DFT results

* Sr2CoTiO6 (space group Fm-3m): r2SCAN+U V/N 11.2 Å^3/atom
* SrScPt$_2$Al intermetallic (space group No. 119): r2SCAN V/N 21.4 Å^3/atom
* Th$_7$Ir$_3$ intermetallic (space group No. 186): r2SCAN V/N 27.7 Å^3/atom
* NaTlCl2 (space group R-3m): r2SCAN+rVV10 V/N 26.4 Å^3/atom
* Sc$_4$RuRh$_3$ intermetallic (space group No. 47): r2SCAN V/N 16.4 Å^3/atom
* yttrium cobalt boride Y$_2$Co$_7$B$_3$ (space group No. 191): r2SCAN V/N 11.5 Å^3/atom
* Ba$_4$Pt$_3$Cu intermetallic (space group No. 25): r2SCAN V/N 30.2 Å^3/atom
* potassium uranium titanium oxide K$_4$U$_3$TiO$_{12}$ (space group No. 139): r2SCAN+U V/N 14.8 Å^3/atom